Calculated properties

Task: estimate the r2SCAN+rVV10 result for the reaction WF6 → WF5* + F* (dissociative adsorption) on bare m-HfO2(-111) (slab model with a 1.31 nm² lateral cell).
Answer: Bader net atomic charge on the reacting Hf atom, transition state 2.76 e, Bader net atomic charge on the reacting O atom, transition state -1.08 e, Bader net atomic charge on the reacting W atom, transition state 3.38 e and Bader net atomic charge on the reacting F atom, transition state -0.74 e